DFT results

We ran r2SCAN with HSE06 band edges on a beryllium dopant on a silicon site in β-silicon nitride (remark: such peaks were too low in GaN) and found that its luminescence peak if a centre of charge -1 captures an electron radiatively is 3.22 eV. When a boron dopant on a silicon site in orthorhombic silicon carbodiimide nitride (Si₂CN₄) (space group Aea2, No. 41) is calculated with r2SCAN with HSE06 band edges + a polaron self-interaction correction (remark: such peaks were too low in GaN; this method missed its lab check on levels), the luminescence peak if a centre of charge 0 captures an electron radiatively is 3.20 eV. We ran r2SCAN with HSE06 band edges on a tungsten dopant on a cadmium site in zinc-blende cadmium sulfide (remark: an unsure finite-size correction; a charge may not be stable; such peaks were too low in GaN) and found that its luminescence peak if a centre of charge +3 captures an electron radiatively is 1.37 eV. We ran r2SCAN with HSE06 band edges + a polaron self-interaction correction on a zirconium dopant on an aluminum site in monoclinic InAl₇N₈ (indium aluminum nitride) (space group Cm, No. 8) (ordered alloy, Wyckoff position 4b, coordinated by 4 N at an average distance of 1.90 Å) (remark: such peaks were too low in GaN; this method missed its lab check on levels) and found that its luminescence peak if a centre of charge 0 captures a hole radiatively is 3.11 eV. We ran r2SCAN with HSE06 band edges + a polaron self-interaction correction on an indium dopant on a zirconium site in monoclinic HZO (HfZrO₄) (space group P2₁, No. 4) (ordered phase of the alloy) (remark: a charge may not be stable; such peaks were too low in GaN; this method missed its lab check on levels) and found that its luminescence peak if a centre of charge 0 captures an electron radiatively is 3.80 eV. We ran r2SCAN with HSE06 band edges on Ni on Ti's site in anatase TiO2 (space group I41/amd) (remark: such peaks were too low in GaN; this method missed its lab check on levels) and found that its luminescence peak if a centre of charge -2 captures a hole radiatively is 1.07 eV. We ran r2SCAN with HSE06 band edges on a chromium dopant on a scandium site in monoclinic ScAl₇N₈ (scandium aluminum nitride) (space group Cm, No. 8) (ordered phase of the alloy) (remark: such peaks were too low in GaN; this method missed its lab check on levels) and found that its luminescence peak if a centre of charge 0 captures a hole radiatively is 2.45 eV. We ran r2SCAN with HSE06 band edges on a calcium dopant on a carbon site in 3C-silicon carbide (space group F4̄3m, No. 216) (remark: an unsure finite-size correction; such peaks were too low in GaN) and found that its luminescence peak if a centre of charge +3 captures an electron radiatively is 1.06 eV. When Co on Ti's site in tetragonal PbTiO3 (space group P4mm) is calculated with r2SCAN with HSE06 band edges (remark: such peaks were too low in GaN; this method missed its lab check on levels), the luminescence peak if a centre of charge -2 captures a hole radiatively is 0.80 eV. When interstitial Cr in h-BN (space group P63/mmc) is calculated with r2SCAN+rVV10 with HSE06 band edges (remark: a lower state may be missing; an unsure finite-size correction; such peaks were too low in GaN), the luminescence peak if a centre of charge +2 captures an electron radiatively is 3.26 eV. We ran r2SCAN with HSE06 band edges on a tin dopant on a hafnium site in baddeleyite-type hafnium oxide (remark: such peaks were too low in GaN) and found that its luminescence peak if a centre of charge -2 captures a hole radiatively is 3.24 eV. When C on O's site in Dy2O3 (space group Ia-3) is calculated with r2SCAN with HSE06 band edges (remark: such peaks were too low in GaN), the luminescence peak if a centre of charge 0 captures a hole radiatively is 1.31 eV. We ran r2SCAN with HSE06 band edges on an iridium dopant on a zirconium site in baddeleyite (zirconia) (remark: such peaks were too low in GaN) and found that its luminescence peak if a centre of charge -1 captures a hole radiatively is 1.87 eV. We ran r2SCAN with HSE06 band edges on a bismuth dopant on a gallium site in β-gallium oxide (space group C2/m, No. 12) (4i site, CN = 6 (O), mean d = 2.00 Å) (remark: such peaks were too low in GaN) and found that its luminescence peak if a centre of charge 0 captures a hole radiatively is 1.25 eV. We ran r2SCAN with HSE06 band edges on a hydrogen dopant on a nitrogen site in monoclinic YAl₃N₄ (yttrium aluminum nitride) (space group Cm, No. 8) (ordered alloy, substitution at a 2a site surrounded by 2 aluminum and 2 yttrium atoms, on average 1.99 Å away) (remark: such peaks were too low in GaN) and found that its luminescence peak if a centre of charge +1 captures a hole radiatively is 1.07 eV. When Na on Al's site in GaAl7N8 (space group Cm) (an ordered alloy, on the 2a site with 4 N neighbours at a mean 1.90 Å) is calculated with r2SCAN with HSE06 band edges + a polaron self-interaction correction (remark: a lower state may be missing; such peaks were too low in GaN), the luminescence peak if a centre of charge -1 captures an electron radiatively is 2.35 eV. When interstitial chlorine in cubic ceria is calculated with r2SCAN with HSE06 band edges (remark: a lower state may be missing; such peaks were too low in GaN), the luminescence peak if a centre of charge 0 captures an electron radiatively is 1.77 eV. We ran r2SCAN with HSE06 band edges on interstitial platinum in rock-salt magnesium oxide (remark: a lower state may be missing; such peaks were too low in GaN) and found that its luminescence peak if a centre of charge +1 captures an electron radiatively is 2.35 eV. When a boron dopant on a hafnium site in tetragonal hafnium silicate (HfSiO₄) (space group I4₁/amd, No. 141) is calculated with r2SCAN with HSE06 band edges + a polaron self-interaction correction (remark: such peaks were too low in GaN; this method missed its lab check on levels), the luminescence peak if a centre of charge 0 captures an electron radiatively is 4.04 eV.